formula	space group	functional	formation energy per atom [eV per atom]
RbTaTeO<sub>6</sub>	Imma	r2SCAN	-2.1
LaBiOSe<sub>2</sub>	P4/nmm	r2SCAN+rVV10	-1.9
spinel Li<sub>2</sub>MnCl<sub>4</sub>	-	r2SCAN+U	-1.9
Li<sub>2</sub>Sc<sub>2</sub>CS<sub>2</sub>	R-3m	r2SCAN	-1.4
AgGdTe<sub>2</sub>	P3m1	r2SCAN+rVV10	-1.0
BiIrF<sub>6</sub>	R-3	r2SCAN	-2.0
Ag<sub>5</sub>Te<sub>2</sub>S	Fmmm	PBE	0.0
Ca<sub>3</sub>Al<sub>2</sub>Ge<sub>3</sub>	Cmcm	LDA	-0.6